First-principles data

| compound | symmetry | case | theory | remark | formation energy [eV] |
|---|---|---|---|---|---|
| Mn<sub>2</sub>Cr<sub>3</sub>FeO<sub>8</sub> | #166 | neutral iron-on-manganese antisite, 28-atom supercell, referenced to the pure elements | GGA-PBEsol | - | 0.71 |
| In<sub>3</sub>Ga<sub>3</sub>AlSb<sub>7</sub> | #8 | neutral native indium interstitial, 42-atom supercell, referenced to the pure elements | LDA | doubtful: it includes the strain energy of another functional's geometry | 1.10 |
| In<sub>4</sub>Ga<sub>3</sub>P<sub>2</sub>As<sub>5</sub> | #160 | neutral indium-site vacancy (site 3 of 4), 42-atom supercell, referenced to the pure elements | GGA-PBEsol | doubtful | 2.52 |
| MgY<sub>3</sub>Rh<sub>8</sub> | #8 | neutral yttrium-site vacancy (next to 3 Mg, 12 Rh and 1 Y), 36-atom supercell, referenced to the pure elements | MACE-MPA-0 (machine-learned potential) | - | 3.92 |
| Y4C2Te | P21/m | neutral Te vacancy, 28-atom cell, from the pure elements | MACE-MPA-0 (machine-learned potential) | - | 3.55 |
| Ti2PdN | R-3m | neutral N vacancy, 28-atom cell, from the pure elements | HSE | doubtful: it includes the strain energy of another functional's geometry | 4.43 |
| Pb<sub>6</sub>S<sub>2</sub>Se<sub>3</sub>Te | #164 | neutral native sulfur interstitial, 36-atom supercell, referenced to the pure elements | r²SCAN | - | 1.39 |
| In<sub>5</sub>Al<sub>2</sub>Sb<sub>7</sub> | #1 | neutral indium-site vacancy (site 3 of 3), 42-atom supercell, referenced to the pure elements | r2SCAN+SOC | doubtful: it includes the strain energy of another functional's geometry | 2.81 |
| AgCuGa | #187 | neutral boron in an interstitial position, 36-atom supercell, referenced to the pure elements | r2SCAN+D3(BJ) | - | 2.36 |
| LaY<sub>2</sub>In | #119 | neutral indium-site vacancy, 36-atom supercell, referenced to the pure elements | r²SCAN | - | 3.19 |
| Ba<sub>2</sub>ScPbO<sub>6</sub> | #225 | neutral scandium-on-barium antisite, 30-atom supercell, referenced to the pure elements | HSE | doubtful: it includes the strain energy of another functional's geometry | -2.99 |
| Ba<sub>2</sub>Au<sub>2</sub>Al<sub>6</sub>Si<sub>3</sub> | #107 | neutral aluminum-site vacancy (5-fold site), 26-atom supercell, referenced to the pure elements | r²SCAN | - | 0.90 |
| Ru<sub>2</sub>CoCu | #187 | neutral ruthenium-on-copper antisite, 36-atom supercell, referenced to the pure elements | r²SCAN | doubtful | -0.25 |
| Mo<sub>4</sub>STe<sub>7</sub> | #1 | neutral molybdenum-site vacancy (site 2 of 4), 24-atom supercell, referenced to the pure elements | r2SCAN+rVV10 | - | 3.24 |
| Sc<sub>4</sub>ZrN<sub>4</sub> | #87 | neutral zirconium-site vacancy, 36-atom supercell, referenced to the pure elements | BEEF-vdW | doubtful: it includes the strain energy of another functional's geometry | 3.04 |
| W4Mo2C3 | Cm | neutral Mo-on-W antisite (site 3 of 3), 27-atom cell, from the pure elements | r2SCAN+SOC | - | -0.21 |